First-principles data

## rhombohedral NiFe in R-3m, (11-20) facet, 7.4 Å thick film
EAM (force field) results
surface energy per unit area: 1.89 J m⁻²

## trigonal CoNi2Cu3 in P3m1, Ga_{Ni} center (next to 6 Cu and 6 Ni), doped with 25% gallium
DFT (LDA) results
electronic DOS in a window of about ±0.4 eV centered on the Fermi energy: 0.832 states/eV per atom
spin polarization near the Fermi level: -40.76 %
cell spin magnetic moment: 4.157 μ_B
largest local magnetic moment (spin contribution): 1.571 μ_B

## hexagonal tantalum monocarbide in P63mc, neutral Va_{C} center (site 2 of 2), 32-atom host supercell, Ta-rich regime
DFT-PBE results
remark: doubtful: it includes the strain energy of another functional's geometry
formation energy: 1.07 eV

## tetragonal LaIrIn5 in P4/mmm
DFT-PBE results
electronic DOS in a window of about ±0.4 eV centered on the Fermi energy: 0.343 states/eV per atom